Simulation summary

trigonal AlGaN₂ (P3m1, trigonal) was studied in HSE, where its IR intensity of the strongest mode (HSE06) equals 1406 km/mol per formula unit, its summed intensity of all IR-active modes per unit volume with the HSE06 hybrid functional equals 90.31 km/mol per Å³, its strongest IR line intensity normalized to the sum of all IR intensities, calculated with HSE06 equals 36 % and its ω_max(Γ) in HSE06 without LO-TO splitting equals 728 1/cm.